Simulation summary

With PBEsol, we obtain for ZrSi$_{5}$C$_{6}$ (No. 146) (on the lattice of TiSi5C6) a lowest zone-centre optic mode frequency (negative when imaginary) of 140.8 cm^-1, an average ε$_{∞}$ of 9.288, a static refractive index n(0) averaged over directions of 3.048 and a linear birefringence (e-ray index minus o-ray index) of 0.051.
With PET-OMat-S (machine-learned potential), we obtain for Al$_{3}$Rh (No. 223) a lowest zone-centre optic mode frequency (negative when imaginary) of 133.5 cm^-1.
Calculations on ordered SnSi$_{1.5}$Ge$_{0.5}$C$_{2}$ (No. 156) (-0.5% uniaxial strain along [11-20]) with r2SCAN yield a lowest zone-centre optic mode frequency (negative when imaginary) of 72.53 cm^-1.
Calculations on BiScO$_{2}$I$_{2}$ (No. 99) with SevenNet-l3i5+D3(BJ) (machine-learned potential) yield a lowest zone-centre optic mode frequency (negative when imaginary) of 24.45 cm^-1.
Calculations on Al$_{2}$AgNaS$_{4}$ (No. 82) (-1% biaxial strain in the (001) plane) with HISS yield a lowest zone-centre optic mode frequency (negative when imaginary) of 64.66 cm^-1.
Calculations on SnPb$_{3}$Se$_{4}$ (No. 166) (-3% biaxial strain in the (0001) plane) with CHGNet 0.3.0 (machine-learned potential) yield a lowest zone-centre optic mode frequency (negative when imaginary) of 18.02 cm^-1.
With SevenNet-0+D3(BJ) (machine-learned potential), we obtain for CaAgSb (P63mc) a lowest zone-centre optic mode frequency (negative when imaginary) of 66.73 cm^-1.
With vdW-DF3-opt1, we obtain for AlLaCN$_{2}$O$_{2}$ (No. 156) a lowest zone-centre optic mode frequency (negative when imaginary) of -168.7 cm^-1.
Calculations on AuPtSc (No. 107) with PBEsol yield a lowest zone-centre optic mode frequency (negative when imaginary) of 90.00 cm^-1.
With PBEsol, we obtain for NbW$_{4}$Ta$_{2}$ (No. 166) a lowest zone-centre optic mode frequency (negative when imaginary) of 129.1 cm^-1.
Calculations on ZrSn$_{2}$S$_{3}$Se$_{3}$ (No. 156) (at 2 GPa) with PET-OMAD-S+D3(BJ) (machine-learned potential) yield a lowest zone-centre optic mode frequency (negative when imaginary) of 33.62 cm^-1.
Calculations on ZrBa$_{2}$Li$_{2}$S$_{5}$ (No. 12) (+1% biaxial strain in the (001) plane) with r2SCAN+D3(BJ) yield a lowest zone-centre optic mode frequency (negative when imaginary) of 29.22 cm^-1, an average ε$_{∞}$ of 5.434 and a static refractive index n(0) averaged over directions of 2.331.
Calculations on Ru$_{3}$Pt$_{3}$GeSi$_{2}$ (No. 189) with PET-OMAD-S (machine-learned potential) yield a lowest zone-centre optic mode frequency (negative when imaginary) of 42.77 cm^-1.
Calculations on ZnRbSb (No. 194) with PBEsol yield a lowest zone-centre optic mode frequency (negative when imaginary) of 37.11 cm^-1.
Calculations on In$_{3}$Zn$_{3}$Co$_{3}$Zr$_{2}$Hf (No. 44) (+1.5% biaxial strain in the (001) plane) with r2SCAN yield a lowest zone-centre optic mode frequency (negative when imaginary) of 41.27 cm^-1.
With PBEsol, we obtain for scheelite HfGeO$_{4}$ (+1.2% biaxial strain in the (001) plane) a lowest zone-centre optic mode frequency (negative when imaginary) of 137.9 cm^-1, an average ε$_{∞}$ of 4.796, a static refractive index n(0) averaged over directions of 2.190 and a linear birefringence (e-ray index minus o-ray index) of -0.075.